With transition-state theory on ωB97M-V//r2SCAN+rVV10, we obtain for the reaction O-H* + RuCp2 → O-Ru(C5H5)* + CpH (RuCp2 = bis(cyclopentadienyl)ruthenium) at a full inhibitor layer of butylphosphonic acid (bound by BuPO3H2 + OH* → PC4H10O3* + H2O; 3.4 per nm²) on amorphous SiO2 with 4.1 OH per 100 Å² of surface (A = 1.45 nm², P = 10 Pa) (remark: not checked against measurements; a structure isn't fully relaxed; from a constrained structure, not a true saddle; one patch of a glass that a learned potential made; the slab has a lower form; with estimated vibrations) a base-10 logarithm of the unimolecular rate constant from the adsorbed state in s⁻¹ at 250 °C of -55.5. With transition-state theory on rev-vdW-DF2//r2SCAN+rVV10, we obtain for the reaction [C6H5O]* + MoO2Cl2 → Cl* + [C6H5O]MoO2Cl at a full inhibitor layer of phenol (bound by phenol → C6H5O* + H*; 1.7 per nm²), less one molecule per cell, on amorphous Si3N4 with 4.3 NH2 and 4.3 NH per nm² (1.16 nm² cell, gas at 10 Pa) (remark: not checked against measurements; its edge-sharing tetrahedra may be unusually reactive; one patch of a glass that a learned potential made; the slab has a lower form; with estimated vibrations) a base-10 logarithm of the unimolecular rate constant from the adsorbed state in s⁻¹ at 400 °C of -1.5. Calculations on the reaction BuSH → C4H9S* + H* (by C-H scission; BuSH = butanethiol) on bare Ru(10-10) (0.92 nm² cell, gas at 10 Pa) with transition-state theory on optB88-vdW//r2SCAN+rVV10 (remark: r2SCAN+rVV10 missed its lab check on sticking probabilities; its electronic state is in doubt; r2SCAN+rVV10's magnetism here may be an artefact; with estimated vibrations) yield a base-10 logarithm of the unimolecular rate constant from the adsorbed state in s⁻¹ at 250 °C of 6.7. With transition-state theory on optB88-vdW//r2SCAN+rVV10, we obtain for the reaction MoO2Br2 → MoO2Br* + Br* at a full inhibitor layer of acetylacetone (enol) (bound by Hacac + OH* → C5H7O2* + H2O; 3.6 per nm²), less one molecule per cell, on amorphous Al2O3 with 7.2 OH per 100 Å² of surface (A = 1.11 nm², P = 10 Pa) (remark: not checked against measurements; from a constrained structure, not a true saddle; one patch of a glass that a learned potential made; the slab has a lower form; with estimated vibrations) a base-10 logarithm of the unimolecular rate constant from the adsorbed state in s⁻¹ at 400 °C of 4.8. With transition-state theory on rev-vdW-DF2//r2SCAN+rVV10, we obtain for the reaction O-H* + HfCp(NMe2)3 → O-Hf(C5H5)(NMe2)2* + HNMe2 (HfCp(NMe2)3 = (cyclopentadienyl)tris(dimethylamido)hafnium) at a full inhibitor layer of butyl(dimethylamino)dimethylsilane (bound by SiMe2(nBu)(NMe2) + H* → SiC6H15* + C2H7N; 2.5 per nm²) on amorphous HfO2 with 6.7 OH per nm² (1.19 nm² cell, gas at 10 Pa) (remark: not checked against measurements; from a constrained structure, not a true saddle; one patch of a glass that a learned potential made; with estimated vibrations) a base-10 logarithm of the unimolecular rate constant from the adsorbed state in s⁻¹ at 250 °C of -54.3. With transition-state theory on rev-vdW-DF2//r2SCAN+rVV10, we obtain for the reaction MoCl5 → MoCl5* (between the inhibitors) at a full inhibitor layer of 1-hexyne (bound by BuCCH → C6H9* + ½ H2; 5.9 per nm²), less one molecule per cell, on bare Mo(110) surface (A = 1.54 nm², P = 10 Pa) (remark: not checked against measurements; from a constrained structure, not a true saddle; the adsorbed precursor is ionized, so this holds only at about one per cell; the top may be a constrained point on the way into the layer; with estimated vibrations) a base-10 logarithm of the unimolecular rate constant from the adsorbed state in s⁻¹ at 400 °C of 5.7.